DFT results

[HSE12s] MnPtNi4 (Cmmm, #65), [100] axis strained uniaxially by +0.75%: volume = 14 Å³/atom
[r2SCAN+rVV10+SOC] Hg2ZnSSe2 (P3m1, #156): volume = 25 Å³/atom
[DFT (LDA)] ReGe (P213): energy of formation = 0.1 eV/atom
[DFT-HSE06] TiWMo2Si8 (P4/mmm, #123): volume = 13 Å³/atom